Formula; Space group; Case; Method; Remark; Result
Al0.67Sc0.33N (wurtzite), B content 16.7% of cation sites; -; (0001) film at +2% biaxial strain, one quasi-random Al24Sc16B8N48 cell; r2SCAN+rVV10; -; "theoretical density 3.319 g/cm^3; effective polar phonon wavenumber perpendicular to c 575 cm^-1; effective IR-active phonon frequency for E ∥ c 415 cm^-1"
cubic TiN; Fm-3m, no. 225; H randomly substituted for N, 5.8 per 100 lattice sites, or 12% of the N sites; GGA-PBEsol; -; "calculated density 5.39 g/cm^3; relative volume difference from the pristine crystal with the same number of sites (uncertain by 0.5 percentage points or more) -0.3 %"
Hf0.5Zr0.5O2, tetragonal, S.G. P42/nmc; -; clamped to the polar phase's (001) plane at 0% biaxial strain, in its own lowest orientation, one quasi-random Hf16Zr16O64 cell; r2SCAN+rVV10; -; "theoretical density 8.273 g/cm^3; effective frequency of the polar lattice vibrations 169 cm^-1"
monoclinic P21/c HfO2 doped with 12.5% Ce on the cation sites; -; clamped to the polar phase's (111) plane at 0% biaxial strain, in its own lowest orientation, one quasi-random Hf28Ce4O64 cell; r2SCAN+rVV10; the monoclinic phase is strongly distorted; "theoretical density 9.584 g/cm^3; effective frequency of the polar lattice vibrations 189 cm^-1"
IrSi; Pnma; antisite disorder, long-range order parameter 0.50, where 1 is ordered and 0 random; GGA-PBEsol; "the lattice partly rebuilt itself on relaxing; a cell changed shape, which a film might not allow; not fully relaxed"; "calculated density 12.5 g/cm^3; relative volume difference from the pristine crystal with the same number of sites (uncertain by 0.5 percentage points or more) 4.3 %"
polar Pca2₁ ZrO2 containing Gd on 6.25% of cation sites together with compensating O-site vacancies on 1.56% of O sites; -; (111) film at -1% biaxial strain, one quasi-random Zr30Gd2O63 cell; r2SCAN+rVV10; -; "theoretical density 6.181 g/cm^3; effective frequency of the polar lattice vibrations 289 cm^-1"
wurtzite AlN with Ca on 16.7% of the cation sites and Ti on 16.7% of the cation sites; -; (0001) film at -2% biaxial strain, one quasi-random Al32Ca8Ti8N48 cell; r2SCAN+rVV10; -; "theoretical density 3.398 g/cm^3; effective polar phonon wavenumber perpendicular to c 598 cm^-1; effective IR-active phonon frequency for E ∥ c 518 cm^-1"
polar orthorhombic (Pca21) HfO2 with Ti on 6.25% of the cation sites; -; stress-free, one quasi-random Hf30Ti2O64 cell; r2SCAN+rVV10; -; "theoretical density 10.236 g/cm^3; effective frequency of the polar lattice vibrations 302 cm^-1"
cubic NiAl; Pm-3m, no. 221; Ni randomly substituted for Al, 2.8 per 100 lattice sites, or 6% of the Al sites; GGA-PBEsol; -; "calculated density 6.25 g/cm^3; relative volume difference from the pristine crystal with the same number of sites (uncertain by 0.5 percentage points or more) -0.4 %"
monoclinic P21/c HfO2 doped with 3.12% Sn on the cation sites; -; stress-free, one quasi-random Hf31SnO64 cell; r2SCAN+rVV10; -; "theoretical density 10.111 g/cm^3; effective frequency of the polar lattice vibrations 346 cm^-1"
strontium-doped ZrO2, monoclinic P21/c polymorph, 3.12% cation-site substitution, 1.56% of O sites vacant as compensation; -; clamped to the polar phase's (001) plane at +2% biaxial strain, in its own lowest orientation, one quasi-random Zr31SrO63 cell; r2SCAN+rVV10; -; "theoretical density 5.738 g/cm^3; effective frequency of the polar lattice vibrations 343 cm^-1"
a-Rh35Al65; -; melt-quenched; GGA-PBEsol; a learned potential made the glass; mass density ρ 6.02 g/cm^3